With vdW-DF2, we obtain for the PH₃ adsorption complex on clean W(110) (intact molecule, surface coverage 0.88 nm^-2) (remark: at best metastable, as a reacted form is lower in r2SCAN+rVV10) a shortest bond from adsorbate P to surface W of 2.56 Å.